Computed values

Crystal, Space group, Functional, Result
Mo3ReSi8, Pm, r²SCAN, bulk modulus 210 GPa
BaTcO3, P63/mmc, r²SCAN, highest magnetic moment on any atom 1.37 μB; Js 0.00 T; energy advantage of parallel spin alignment over the best alternative arrangement -254 meV per magnetic atom
(100)-oriented Mg13Cd4Al12 surface, I-43m, r²SCAN, surface energy σ 0.70 J/m^2
TaNi5Be2, P4/mmm, r²SCAN, density ρ 9.85 g/cm^3; energy relative to the most stable decomposition products 47 meV atom⁻¹; E_coh 5.21 eV per atom; N(EF) 0.60 per eV per atom